In4PAs3 [Pmm2] by PET-MAD-S 1.6 (machine-learned potential) → E_f -0.38 eV atom⁻¹
ordered Ti0.5Hf0.5C [P63mc] by r2SCAN meta-GGA (remark: doubtful: it includes the strain energy of another functional's geometry) → E_f -0.51 eV atom⁻¹
Sn2Si4C3Ge3 [P3m1] by DFT-LDA → E_f 0.40 eV atom⁻¹
TiNi3GeSi3 [Pm] by GGA-PBEsol → E_f -0.42 eV atom⁻¹
ZrSiC2 [R3m] by DFT-LDA (remark: doubtful: it includes the strain energy of another functional's geometry) → E_f 0.05 eV atom⁻¹
SmPb2VO6 [C2/c] by PBE+U → E_f -2.35 eV atom⁻¹
FeGa13 [C2/m] by GGA-PBE (remark: doubtful: it includes the strain energy of another functional's geometry) → E_f 0.05 eV atom⁻¹
WSnS3Se [P3m1] by SevenNet-l3i5 (machine-learned potential) (remark: doubtful: it includes the strain energy of another functional's geometry) → E_f -0.33 eV atom⁻¹
tungsten trisulphide (WS3) [P4/nmm] by revPBE (remark: doubtful: it includes the strain energy of another functional's geometry) → E_f -0.09 eV atom⁻¹
Ag3BiSe3 [R3c] by GGA-PBE → E_f -0.16 eV atom⁻¹
bismuth(III) arsenate (BiAsO4) [I41/a] by r2SCAN meta-GGA (remark: doubtful: it includes the strain energy of another functional's geometry) → E_f -1.48 eV atom⁻¹; vs lab value: BiAsO4 (phase not stated): formation enthalpy -795.21 kJ/mol (298.15 K)
ordered Ga0.5Al0.5Sb [Ima2] by PET-OMAD-S (machine-learned potential) → E_f -0.12 eV atom⁻¹
ordered W0.25Mo0.75Se0.25Te1.75 [Pm] by r²SCAN+D3(BJ) → E_f -0.28 eV atom⁻¹
Li4In2PbSn [R-3m] by r²SCAN+D3(BJ) (remark: doubtful: it includes the strain energy of another functional's geometry) → E_f -0.35 eV atom⁻¹
CrGaF5 [Immm] by GGA-PBEsol → E_f -2.38 eV atom⁻¹
ordered MgHf0.5Zr0.5O3 [P4/mmm] by r2SCAN meta-GGA → E_f -2.75 eV atom⁻¹
Sr2ZrNbO6 [P4/mmm] by SevenNet-l3i5 (machine-learned potential) → E_f -2.95 eV atom⁻¹
Mg23Eu6B [Fm-3m] by PBE+U → E_f -0.02 eV atom⁻¹
InAlO3 [R-3c] by WC (remark: doubtful: it includes the strain energy of another functional's geometry) → E_f -2.27 eV atom⁻¹
ordered PtGe0.25Si0.75 [R3m] by PW91 (remark: doubtful: it includes the strain energy of another functional's geometry) → E_f -0.43 eV atom⁻¹
Zn3SSeTe [Imm2] by r2SCAN meta-GGA → E_f -0.76 eV atom⁻¹
ordered HfS0.5Se0.5Te [Cm] by PBE+D3(BJ) → E_f -1.15 eV atom⁻¹
Na4IrO4 [I4/m] by SevenNet-0 (machine-learned potential) → E_f -1.29 eV atom⁻¹
ScTaGe2Te2 [P4mm] by r2SCAN meta-GGA (remark: doubtful: it includes the strain energy of another functional's geometry) → E_f -0.54 eV atom⁻¹